Calculated properties

- tungsten (space group Im3̄m), surface step with line direction [001] on the (110) plane, unreconstructed, monatomic step, from vicinal (310), terrace width 4.5 Å: GGA-PBEsol relaxation-induced lowering of the step energy E_step per repeat unit along the edge 244 meV, additional missing neighbours per period along the step compared with the terraces (within 3.28 Å) 2, step-edge repeat length 3.16 Å, ledge height 2.23 Å
- TiN (space group Fm-3m), step along [011] on the (100) surface, unreconstructed, one layer high, from the vicinal (9 -1 1) surface with terraces 13.4 Å wide, second lowest-energy edge termination in PBEsol at midway chemical potentials, whose least coordinated atom is Ti with 3 neighbours, with 0.5 fewer N atoms per period than the crystal and its terraces would have: GGA-PBEsol relaxation-induced lowering of the step energy E_step per repeat unit along the edge 259 meV, additional missing neighbours per period along the step compared with the terraces (within 2.53 Å) 2, step-edge repeat length 2.98 Å, ledge height 2.11 Å
- rhodium metal (space group Fm3̄m), type-B ledge (close-packed, with a triangular microfacet as its riser) on the (111)-oriented surface, unreconstructed, monatomic step, from vicinal (553), terrace width 10.0 Å: GGA-PBEsol relaxation-induced lowering of the step energy E_step per repeat unit along the edge 91 meV, additional missing neighbours per period along the step compared with the terraces (within 3.20 Å) 2, step-edge repeat length 2.67 Å, ledge height 2.18 Å
- ruthenium (space group P6₃/mmc), [12̄10] step (for a miscut toward (101̄0)) on the (101̄1) surface, one-layer step derived from non-reconstructed vicinal (202̄1), 8.5 Å terraces capped by a narrowly spaced plane pair, energetically preferred edge termination at the PBEsol level, its lowest-coordination site being Ru with 8 nearest neighbors: GGA-PBEsol relaxation-induced lowering of the step energy E_step per repeat unit along the edge -13 meV, additional missing neighbours per period along the step compared with the terraces (within 3.15 Å) 0.62, step-edge repeat length 2.69 Å, ledge height 2.04 Å
- cobalt disilicide, loosely packed step along the [112̄] direction on the (111) facet, cubic fluorite, unreconstructed, terrace termination: full Si-Co-Si layer, step height: one layer, vicinal plane: (153), terrace width: 5.6 Å, edge: lowest in PBEsol energy at midpoint μ, least coordinated edge atom: Si (CN 5), Si excess over bulk and terraces: 1 per period: GGA-PBEsol relaxation-induced lowering of the step energy E_step per repeat unit along the edge 132 meV, additional missing neighbours per period along the step compared with the terraces (within 2.76 Å) 4, step-edge repeat length 6.51 Å, ledge height 3.07 Å
- nickel monoaluminide (space group Pm3̄m), step along [010] on the Al-terminated (100) surface, single-height step on vicinal (201) with 5.7 Å wide terraces, no reconstruction, PBEsol lowest-energy edge at midpoint chemical potentials, minimum coordination number 8 at Al, Al-deficient by 0.5 atoms per repeat unit with respect to the bulk and terraces: GGA-PBEsol relaxation-induced lowering of the step energy E_step per repeat unit along the edge 94 meV, additional missing neighbours per period along the step compared with the terraces (within 2.98 Å) 2, step-edge repeat length 2.86 Å, ledge height 2.86 Å
- RuAl (space group Pm-3m), step along [011] on the Al-ended (100) surface, unreconstructed, one layer high, from the vicinal (3 -1 1) surface with terraces 6.3 Å wide, lowest-energy edge termination in PBEsol at midway chemical potentials, whose least coordinated atom is Al with 6 neighbours, stoichiometric: GGA-PBEsol relaxation-induced lowering of the step energy E_step per repeat unit along the edge -186 meV, additional missing neighbours per period along the step compared with the terraces (within 3.09 Å) 6, step-edge repeat length 4.21 Å, ledge height 2.98 Å